{"compound": "Ga1 In1 O4 Zn1", "space_group": "P2/m", "system": "Zn-site Mg (Mg_Zn), Ga and Zn ordered in rows, charge 0, Cs symmetry, atom: the defect's Mg, with 5 O as neighbours", "method": "r²SCAN", "ω_E (stiffest axis, all other atoms clamped) [1/cm]": 409, "middle principal Einstein frequency of the atom with the rest of the lattice held fixed [1/cm]": 405, "lowest principal Einstein frequency of the atom with the rest of the lattice held fixed [1/cm]": 343}
{"compound": "hexafluoroacetylacetone (enol) adsorbed on α-quartz SiO2(0001) with 9.7 geminal silanols per nm²", "system": "molecular adsorption, coverage 0.70 nm⁻²", "method": "rev-vdW-DF2//r2SCAN+rVV10", "remark": "the same calculation in r2SCAN+rVV10 missed its lab check", "E_ad (negative values indicate attraction to the surface) [eV]": -0.50}